According to DD-RSH-CAM, Br on O's site in HfZrO4 in P21 (an ordered alloy, on the 2a site with 2 Zr + 1 Hf + 1 O neighbours at a mean 2.21 Å) (remark: the carriers may be the host's own; a charge may not be stable; this method missed its lab check) has an ε(+1/0) − E_v of 5.66 eV, an E_c − ε(+1/0) of 1.06 eV, an ε(0/-1) − E_v of 5.69 eV and an E_c − ε(0/-1) of 1.03 eV.
At the r2SCAN level, a complex of the H interstitial and an O-for-N substitution in β-silicon nitride (3-coordinate N site, mean N–Si bond length 1.74 Å, spin-only moments 1 μB (charge -1) and 0 μB (charge -2), charge -1 in a higher-lying local minimum) (remark: one charge is never the lowest (negative U); it has rearranged away from the named sites; the pair isn't bound at some charges; such energies were too low in their lab check) shows an E_opt (vertical), electron photoionization to the conduction band from charge -2 of 3.37 eV and a vertical optical emission energy, defect to valence band, charge -2 before capture of 1.62 eV.
At the RPBE-D3//r2SCAN+rVV10 level, RuO4 adsorbed on monolayer WS2 (freestanding) (non-dissociative adsorption, θ = 0.72 nm⁻²) (remark: not checked against measurements) shows an E_ad (negative values indicate attraction to the surface) of -0.47 eV.
According to r2SCAN, an In atom (bonded to 5 O; 3.80 Å from the defect) at an O vacancy (charge +2; the missing O was bonded to 2 In and 2 Ga; nearest metals Ga at 2.3 Å, In at 2.4 Å, Ga at 2.4 Å, In at 2.4 Å and Ga at 3.3 Å) in amorphous In-Ga oxide (In:Ga = 1:2) (remark: not checked against measurements; a learned potential made the glass; without the cell's charged background, about 0.2 eV higher per unit of positive charge; with the core hole its sign may differ) has an In 1s binding energy shift in the initial-state approximation, relative to the In mean in the pristine film of -0.07 eV and an In 1s binding energy shift in the initial-state approximation, relative to the same atom without the defect of 0.19 eV.
At the optB88-vdW//rev-vdW-DF2 level, a layer of adsorbed AlF on aluminum-terminated NiAl (100) (periodic surface cell of 1.0 square nanometres) (remark: not checked against measurements; lies above a mixture of thinner and denser layers in rev-vdW-DF2) shows an integral adsorption energy per adsorbate at 6.0 nm⁻² (negative if bound) of -2.13 eV.
At the PBEsol level, wurtzite-structure AlN containing 8.33 at.% beryllium and 8.33 at.% germanium relative to total cations (stress-free, single Al40Be4Ge4N48 special quasirandom structure, collective polarization reversal through the hexagonal-BN-like intermediate) (remark: not checked against measurements) shows a barrier height for polarization switching of 224.4 meV per formula unit, an energy offset of the reversed-polarization state from the starting state, without dopant migration of 0.0 meV per formula unit and a P_s = ΔP/2 along the c axis of 136.0 μC cm⁻².
At the r2SCAN ΔSCF level, a complex of the O vacancy and a Ga-for-Zr substitution in monoclinic zirconia in No. 14 (charge -3, on the O site with 3 Zr at 2.05 to 2.16 Å, atom: O with 1 Ga at 1.89 Å and 2 Zr at 2.07 to 2.16 Å, 1.9 Å from the defect) (remark: such values missed their lab check) shows an O 1s XPS chemical shift vs. the equivalent site in the defect-free crystal of -0.49 eV, an O 1s XPS chemical shift vs. the mean of all oxygen sites in the defect-free crystal of -0.71 eV, an initial-state component of the oxygen 1s XPS chemical shift, referenced to the same crystallographic site in the defect-free host of -0.37 eV and a screening contribution to the O 1s binding-energy shift with respect to the corresponding site in the pristine crystal of -0.12 eV.
At the LDA level, polar o-Hf0.75Zr0.25O2 with 12.5% of the cations replaced by Gd and 3.12% of the O sites left vacant as compensation (stress-free, single Hf21Zr7Gd4O62 special quasirandom structure, collective polarization reversal through the Pbcm intermediate with oxygen crossing the cation planes) (remark: the same calculation in r2SCAN+rVV10 missed its lab check; real films switch at far lower fields) shows a forward-switching intrinsic E_c, from the steepest gradient of the energy–polarization path of 22.5 MV/cm and a homogeneous-switching coercive field from the path's steepest slope, backward of 29.5 MV/cm.
At the r2SCAN-D4//ωB97X-D3(BJ) level, the reactant complex of the gas-phase abstraction Ir(EtCp)(CO)2 + CH3 → Ir(cyclo[C(CHCH3)CHCHCHCH])(CO)2 + CH4 (total electron spin 1/2) (remark: not checked against measurements) shows an enthalpy change from the free reactants at 298 K of -4.0 kJ mol⁻¹.
At the r2SCAN level, an O atom (bonded to 3 In at 2.02 to 2.32 Å) in amorphous In-Zn oxide (In:Zn = 1:1) (defect-free, quenched sample 5) (remark: such values missed their lab check; a learned potential made the glass) shows a ¹⁷O C_Q of 6.01 MHz and a quadrupole asymmetry parameter η of 0.34.
At the HSE06 level, a complex of a Mg-for-Si substitution and a Ga-for-Si substitution in 4H-silicon carbide in No. 186 (4H polytype, charge 0, spin 3/2, on the hexagonal site of Si and the quasi-cubic site of Si, about Cs symmetry, nucleus: C with 3 Si at 1.85 to 1.87 Å and 1 Mg at 2.12 Å, 3.52 Å from the atom with the most spin, mean of 2 alike) shows a ¹³C isotropic hyperfine parameter a_iso of 12.6 MHz, a b(¹³C) (where A∥ = a + 2b) of 14.7 MHz, a ∫(ρ↑ − ρ↓) dV over the atom's Voronoi cell of 0.469 electrons, a N_s↑ − N_s↓ in the atom's PAW sphere of 0.014 electrons and a p-projected spin magnetization within the atom's PAW sphere of 0.256 electrons.
At the r2SCAN level, In at the Σ7 (0001) twist grain boundary in hcp Ru (substituting for Ru 3.2 Å from the boundary plane, one solute atom per 1.33 nm²) (remark: this method missed its lab check) shows an energy change on moving the solute from a substitutional site in bulk Ru to the segregation site of 0.14 eV.
At the PBEsol level, an individual Bi adatom at the Au(111) B-step with triangular microfacets (remark: the same calculation in r2SCAN+rVV10 missed its lab check on metal adatoms) shows an atomic adsorption energy at the ascending step edge, relative to the free atom (negative if bound) of -3.881 eV.
According to rev-vdW-DF2 on r2SCAN+rVV10 geometries, the reaction Ge-O + NH3 → Ge-NH2 + H-O of one molecule with one Ge-O bond in GeO2 glass (at a representative 1.76 Å bond whose attacked Ge binds O at 1.74, 1.75, 1.76 and 1.77 Å and whose leaving O binds 2 Ge at 126° to the bond) (remark: barely checked against measurements; a learned potential made the glass; other bonds change too; probably about 0.2 eV too low, to judge by coupled cluster on molecules; the highest of 2 saddles; the attacked bond doesn't fully break; a higher saddle may lie on the way) has a ΔE‡ (relative to the separated gas molecule and glass) of 0.75 eV.
According to harmonic transition-state theory on rev-vdW-DF2, the H*-assisted removal of one ligand from Rh(acac)2* as Hacac* to leave Rh(acac)* on Rh(100) (Hacac: acetylacetone (enol), acac: acetylacetonate) (remark: this method missed its lab check on barriers; the saddle is only one stage's, and another may be higher; DFT didn't follow the whole path) has a lg(k_f/s⁻¹) at 200 °C, site-normalised, unit coverages of 2.5, a lg(k_f/s⁻¹) at 300 °C, site-normalised, unit coverages of 4.4, a lg(k_f/s⁻¹) at 400 °C, site-normalised, unit coverages of 5.7 and a log10 of the reverse rate constant in s⁻¹ at 300 °C, per site at unit coverages of 3.4.
At the r2SCAN+rVV10 level, H-terminated Si0.5Ge0.5(100)-(2×1) (one H per dimer atom) after adsorption of 6.5 O atoms/nm² (in-plane supercell area: 1.23 nm2) (remark: a rebuilt layer, which a real surface needn't reach; one random arrangement of the alloy) shows an average Bader charge, before surface modification, on surface Si atoms that receive 1 added O of 0.65 e and a mean Bader charge of surface Si bonded to 1 added O, after modification of 1.50 e.
At the r2SCAN ΔSCF on HSE06 geometries level, an added Cl atom (bonded to 1 Si at 2.00 Å; 5.1 Å into the amorphous SiO2 from the interface) at a Si dangling bond (backed by three O) with added Cl (charge 0; 5.7 Å into the amorphous SiO2 from the interface) in a stack of nitrided SiO2/Si(001) (remark: atoms' shifts narrowly missed their lab check; one small model of the interface) shows a Cl 2p3/2 peak position in binding energy (zero at the Si VBM, one-point experimental calibration) of 199.75 eV.
According to PBEsol ΔSCF on r2SCAN+rVV10 geometries, a Cl atom (bonded to 3 Mo of the surface) of reacted TaCl5 (split into Cl4Ta (on Mo and O) and Cl (on Mo)) on Mo(110), with half a layer of O in threefold hollows (2×1) (coverage 0.89 per nm²) (remark: not checked against measurements; other products may be lower) has a ΔE_B(Cl 2p3/2) + Φ(adsorbate-free surface), relative to the average over 5 Cl bonded to Ta in gaseous TaCl5 of -1.80 eV.
According to HSE06, a complex of the N vacancy and a Be-for-Ga substitution in wurtzite gallium nitride (charge +1, spin 1/2, about C3v symmetry, nucleus: Ga with 4 N at 1.94 to 1.97 Å, 5.26 Å from the atom with the most spin, mean of 3 alike) (remark: this charge is never the stable one; rough, as it's sensitive to the k-mesh; the isotropic part lacks core polarization) has a Fermi contact term for ⁶⁹Ga of 13.7 MHz and an anisotropic part (A∥ − a_iso)/2 of the ⁶⁹Ga hyperfine interaction of 0.54 MHz.
According to rev-vdW-DF2, Cu(Me-amd) adsorbed on Al-terminated θ-CuAl2(001) precovered with 6.2 C2H5 per nm² (1.46 nm² cell, Me-amd: N,N'-dimethylacetamidinate) (remark: the surface itself rearranges; the layer rearranges into a higher form than its reference, and a lower one may exist; the layer has a lower arrangement that the search missed) has a q_Bader(ads) of -1.19 e, an adsorption-induced work function change of -0.55 eV and a highest harmonic vibrational frequency of the adsorbate of 3094 1/cm.
According to r2SCAN, an O atom (bonded to 1 In, 1 Ga and 1 Zn; 3.94 Å from the defect) at an O vacancy (charge 0; the missing O was bonded to 1 In and 2 Ga; nearest metals Ga at 1.7 Å, Ga at 1.8 Å, In at 2.6 Å, In at 3.2 Å and Zn at 3.5 Å) in amorphous InGaZnO_x (In/Ga/Zn molar ratio 2/3/1) (remark: not checked against measurements; a learned potential made the glass; with the core hole its sign may differ) has an O 1s binding energy shift in the initial-state approximation, relative to the O mean in the pristine film of 0.20 eV and an O 1s binding energy shift in the initial-state approximation, relative to the same atom without the defect of 0.03 eV.
At the r2SCAN level, an O atom (neighbours Ga at 1.86 Å (which has 4 O), Zn at 1.99 Å (3 O), Zn at 2.13 Å (4 O), In at 2.20 Å (5 O); 2.46 Å from the defect) at an O vacancy holding one H (charge 0; as H on metal; the missing O was bonded to 2 In and 2 Zn; nearest metals Zn at 2.0 Å, In at 2.1 Å, In at 2.1 Å, Zn at 3.2 Å and Zn at 3.5 Å) in amorphous In-Ga-Zn oxide (In:Ga:Zn = 5:1:3) (remark: a learned potential made the glass; it may ionize in a larger cell; this form is never the stable one in HSE06) shows a N_s↑ − N_s↓ in the atom's PAW sphere of 0.005 electrons and a p-projected spin density integrated over the atomic PAW sphere of 0.041 electrons.
According to r2SCAN+rVV10, the ligand transfer F* + SiCl2(CH3)2 → Cl* + SiFCl(CH3)2, which hands Cl to a top Li atom (originally bonded to 5 F) on LiF(100) (1.18 nm² cell) (remark: not checked against measurements) has a binding energy of the reactant on the surface before reaction (negative if bound) of -0.40 eV, an energy of the adsorbed products relative to the separated reactants, before desorption of 0.40 eV and an overall reaction energy for the lowest-energy surface structure found, separated reactants to separated products of -0.18 eV.
According to optB88-vdW//rev-vdW-DF2, the reaction 68/5 Ti5Si3(s) + Ti(C6H6)2(g) → 51/5 Ti5Si4(s) + 6 TiH2(s) + 12 TiC(s) (remark: this method missed its lab check, putting depositions too far uphill) has a reaction energy (electronic) of -22.56 eV, a Gibbs free energy change at 200 °C for gaseous reactants and products each at 1 bar of -21.52 eV, a Gibbs free energy change at 300 °C for gaseous reactants and products each at 1 bar of -21.08 eV and a Gibbs free energy change at 400 °C for gaseous reactants and products each at 1 bar of -20.62 eV.
According to transition-state theory on RPBE with PBEsol's prefactor, a Fe adatom on Hf(0001) (remark: the same calculation in r2SCAN+rVV10 missed its lab check on barriers; the adatom is metastable, as it's lower once it enters or rearranges the surface; functionals disagree on its spin; the slab's magnetism may be an artefact) has an adatom hop rate per path along the easy diffusion direction at 25 °C of 2.4e+10 s⁻¹, an adatom hop rate per path along the easy diffusion direction at 100 °C of 7.6e+10 s⁻¹ and an adatom hop rate per path along the easy diffusion direction at 250 °C of 2.8e+11 s⁻¹.
At the transition-state theory on PBEsol with r2SCAN+rVV10's prefactor level, the isolated Pd adatom on Cu(111) at an A step (square microfacet) (remark: the same calculation in r2SCAN+rVV10 missed its lab check on barriers; only a scale, as the barrier is under 3 kT) shows an on-terrace surface-diffusion hopping rate per path at 25 °C of 1.6e+11 s⁻¹, an on-terrace surface-diffusion hopping rate per path at 100 °C of 2.7e+11 s⁻¹, an on-terrace surface-diffusion hopping rate per path at 250 °C of 4.6e+11 s⁻¹ and an on-terrace surface-diffusion hopping rate per path at 400 °C of 6.3e+11 s⁻¹.
According to r2SCAN, an O atom (bonded to 1 In and 2 Zn; 3.64 Å from the defect) at interstitial H (charge -1; as a hydroxyl; nearest metals Zn at 2.5 Å, Zn at 2.6 Å, Ga at 2.6 Å, Zn at 2.7 Å and Zn at 3.0 Å) in amorphous InGaZnO_x (In/Ga/Zn molar ratio 5/1/6) (remark: not checked against measurements; a learned potential made the glass; it may ionize in a larger cell; metals trap two of the electrons, and in HSE06 such forms are almost never as stable as charge +1; includes a lasting rearrangement of the glass; without the cell's charged background, about 0.2 eV higher per unit of positive charge; with the core hole its sign may differ) has an O 1s binding energy shift in the initial-state approximation, relative to the O mean in the pristine film of 0.12 eV and an O 1s binding energy shift in the initial-state approximation, relative to the same atom without the defect of 0.31 eV.
According to HSE06, a V_Si defect in the near-interface region of SiO2-on-Si0.75Ge0.25(001) with Si0.75Ge0.25 pseudomorphically strained to Si (2.2 Å deep in Si0.75Ge0.25 from interface 1, site coordinated by 1 Ge and 3 Si) (remark: one site in one model; the carrier is trapped on other atoms nearby; its rebonding leaves an atom further out short of a bond; this method missed its lab check) has an a_iso (29Si, atom with the most spin, q = -1) of -424.4 MHz.
At the RPBE on rescaled rev-vdW-DF2 geometries level, substitutional Rh (Ru site, 0.2 Å deep) in Ru/Si-terminated RuSi(110) (CsCl prototype) (remark: the same calculation in rev-vdW-DF2 missed its lab check on pure metals) shows a substitution energy E_sub (Rh on the Ru site, elemental solid reference states) of -0.48 eV and a segregation energy E_seg with respect to the same type of site at a depth of 4.2 Å (negative if this site is favoured) of -0.41 eV.
At the HSE06 ΔSCF on r2SCAN geometries level, a Ga atom (with a share of the trapped electrons; neighbours O at 1.91, 1.94, 1.96 and 2.05 Å; nearest metal Zn at 2.59 Å; 1.55 Å from the defect) at an O vacancy (charge 0; the missing O was bonded to 2 Ga and 1 Zn; nearest metals Zn at 1.5 Å, Ga at 1.6 Å, Ga at 1.8 Å, Ga at 3.1 Å and Ga at 3.3 Å) in amorphous Ga-Zn mixed oxide with a molar Ga-to-Zn ratio of 2:1 (remark: not checked against measurements; a learned potential made the glass) shows an E_B(Ga 2p) − ⟨E_B(Ga 2p, defect-free film)⟩ of -0.48 eV.
At the PBEsol on HSE06 geometries level, a complex of the O vacancy and an Al-for-La substitution in hexagonal lanthanum oxide (charge +1, spin 1/2, on the O site with 6 La at a mean 2.73 Å, about Cs symmetry, nucleus: La with 7 O at 2.32 to 2.73 Å, 7.43 Å from the atom with the most spin, mean of 2 alike) shows a ∫(ρ↑ − ρ↓) dV over the atom's Voronoi cell of 0.002 electrons.
According to binary-encounter-Bethe (BEB) theory on G0W0 levels//ωB97X-D3(BJ), gaseous TaCl2Br2 (name: dibromodichlorotantalum) (remark: not checked against measurements) has a total electron-impact ionization cross section at 8 eV of 0.0731 Å², a total electron-impact ionization cross section at 10 eV of 0.314 Å², a total electron-impact ionization cross section at 12 eV of 0.787 Å², a total electron-impact ionization cross section at 15 eV of 3.77 Å², a total electron-impact ionization cross section at 20 eV of 8.95 Å² and a total electron-impact ionization cross section at 30 eV of 15.1 Å².